| Compound | Case | Theory | Remark | Result |
|---|---|---|---|---|
| H on O's site in a stack of monoclinic HfO2(010) between TiN(001) electrodes with 3.7 more O per nm² | 2.0 Å from the electrode's outer plane at interface 1, at a site bonded to 2 Hf + 1 Ti, 9.4×10¹³ per cm² | r²SCAN | one site in one model | number of Bader electrons that the electrode gains from the defect 0.54; length of the H atom's shortest bond, to Ti 2.1 Å; Bader charge of the H atom -0.66 e |
| F_O in the Ti3AlC(001)–m-HfO2(001)–Ti3AlC(001) capacitor stack | N = 7.5×10¹³ cm⁻², 2.7 Å from the electrode's outermost plane at interface 1, site with 2 Hf and 1 Ti bonds | r²SCAN | one site in one model; the defect moves or rebonds away from this site | number of Bader electrons that the electrode gains from the defect 0.10; length of the F atom's shortest bond, to Hf 2.07 Å; Bader charge of the F atom -0.84 e |
| interstitial Cl in a stack of orthorhombic Hf0.5Zr0.5O2 between TiN(111) electrodes with 5.6 more O per nm² | interface 1, 1.5 Å from the electrode's surface plane, 6.3×10¹³ /cm² | LAK | one site in one model; the defect moves or rebonds away from this site | number of Bader electrons that the electrode gains from the defect 0.46; Bader charge of the Cl atom -0.84 e |
| Cl-for-O substitutional defect in an m-HfO2(010) MIM capacitor (W(110) electrodes, excess O of 5.6 × 10¹⁴ atoms/cm²) | N = 9.4×10¹³ cm⁻², 2.1 Å from the electrode's outermost plane at interface 1, site with 2 Hf and 2 W bonds | LAK | one site in one model; the defect moves or rebonds away from this site; includes another atom's leaving its site | number of Bader electrons that the electrode gains from the defect 0.53; Bader charge of the Cl atom -0.77 e |
| an O vacancy in a stack of amorphous Al2O3 between Mo(110) electrodes with 6.2 more O per nm² | 6.0 Å from the electrode's outer plane at interface 1, in the amorphous Al2O3, at a site bonded to 3 Al, 8.9×10¹³ per cm² | r²SCAN | one site in one model; unstable Bader basins | number of Bader electrons that the electrode gains from the defect 0.97 |
| fluorine on oxygen's site in a stack of monoclinic ZrO2(010) sandwiched between TiN(001) electrodes with 5.5 more oxygen atoms per nm² | N = 9.2×10¹³ cm⁻², 2.0 Å from the electrode's outermost plane at interface 1, site with 1 Ti and 2 Zr bonds | LAK | one site in one model | number of Bader electrons that the electrode gains from the defect 0.36; Bader charge of the F atom -0.81 e |
| oxygen vacancy in TaN(001)/a-HfO2/TaN(001) stack with 4.8 extra O atoms per nm² | N = 8.0×10¹³ cm⁻², 2.0 Å from the electrode's outermost plane at interface 2, site with 2 Hf and 1 Ta bonds | LAK | one site in one model; the defect moves or rebonds away from this site | number of Bader electrons that the electrode gains from the defect 1.21 |
| La on Al's site in a stack of amorphous Al2O3 between W(110) electrodes with 6.2 more O per nm² | 2.9 Å from the electrode's outer plane at interface 1, at a site bonded to 4 O, 8.8×10¹³ per cm² | HSE06 | one site in one model | number of Bader electrons that the electrode gains from the defect 0.25; Bader charge of the La atom 2.15 e |
| O interstitial in an electrode/dielectric/electrode stack of (010)-oriented monoclinic HfO2 between Pt(111) | interface 1, 1.9 Å from the electrode's surface plane, 9.4×10¹³ /cm² | LAK | one site in one model; run without spin | number of Bader electrons that the electrode gains from the defect -0.94; Bader charge of the O atom -1.20 e |